Crystal; System; Functional; Remark; ¹⁷O isotropic hfcc [MHz]; Oxygen-17 principal hyperfine parameter A of smallest magnitude [MHz]; ¹⁷O hyperfine principal value (intermediate in magnitude) [MHz]; ¹⁷O hyperfine tensor eigenvalue of greatest magnitude [MHz]
low-density non-crystalline InGaZnO4 (mass density 5.53 g/cm³); "O atom (neighbours Ga at 1.86 Å (which has 4 O), In at 2.10 Å (5 O), In at 2.10 Å (4 O); 2.46 Å from the defect) at interstitial H (charge 0; as H on metal; nearest metals Zn at 1.8 Å, In at 2.2 Å, In at 3.0 Å, Zn at 3.1 Å and Zn at 3.3 Å)"; LAK on r2SCAN geometries; "a learned potential made the glass; the structure isn't a minimum in HSE06; this form is never the stable one in HSE06"; -23.0; -14.1; -14.3; -40.5